DFT results

| compound | space group | functional | energy of formation [eV per atom] |
|---|---|---|---|
| AgHgPS2O2 | C2 | HSE | -0.88 |
| Nb2Co2In | P4/mbm | GGA-PBEsol | -0.17 |